Crystal & Space group & Case & Theory & Remark & Result \\
\hline
wurtzite BeO & P63mc & B on Be's site next to interstitial H, in its lowest form at each charge & DFT-HSE06 & the pair may not be bound; not checked against measurements & trap level Et − Ev (2+/0) 4.51 eV; pressure coefficient of ε(+2/0) − EV 3 meV/GPa; pressure dependence of the (+2/0) level depth below EC, d(EC − ET)/dP 47 meV/GPa \\
monoclinic hafnium dioxide & P2_1/c & substitutional La impurity at the Hf site paired with a substitutional C impurity at the O site, most stable configuration of each charge state & DD-r²SCAN & its two charges lie on unlike sites or axes; not checked against measurements & trap level Et − Ev (−/2−) 4.02 eV; pressure coefficient of ε(-1/-2) − EV 28 meV/GPa; pressure dependence of the (-1/-2) level depth below EC, d(EC − ET)/dP -20 meV/GPa \\